Computed values

When the Ti-Nb compound Ti$_5$Nb in P6/mmm is calculated with DFT (LDA) (remark: doubtful: the cell and its end members may not have kept one structure), the mixing enthalpy (reference states: Ti and Nb, both in space group P6/mmm) is 21.27 meV/atom.